Crystal; Space group; System; Theory; Calculated band gap E_g [eV]; lab value
BSe; R3m; -; v2-sregTM; 1.91; -
Mg2CdZnO4; No. 6; ε_[100] = +1.6%, uniaxial; HSE06@PBE; 2.93; -
NbVB2; No. 38; -; r²SCAN; 0.00; -
CuTlO2; No. 115; -; r²SCAN; 0.00; -
Pb2Sb2Te3S2; No. 8; -; HSE; 0.43; -
ordered Al0.5Ga0.5N; No. 166; -; GW (G0W0 from HSE06); 4.12; -
Sc2CuAl3; No. 156; cell parameters taken from Sc2CuGa3; HSE; 0.00; -
PtS2; No. 166; at 2 gigapascals; HSE06+D3; 1.80; PtS2 (P-3m1) at ambient pressure: band gap 0.95 eV
Mo2Co; I4/mcm; -2.25% uniaxial strain along [110], other dimensions held; r²SCAN; 0.00; -
AgSc4AlSe8; No. 111; uniaxial ε_[100] = +2.4%, ε_⊥ = 0; HSE; 2.62; -
Al2W5; No. 166; -; HISS; 0.00; -
HfZrPtTe6; P3m1; -; LDA; 0.00; -